First-principles data

compound, space group, theory, remark, "energy of mixing ΔE_mix (reference states: ZnSe and ZnTe, both in space group F-43m) [meV atom⁻¹]"
Zn2TeSe, P-4m2, revPBE, doubtful: it includes the strain energy of another functional's geometry, 25.57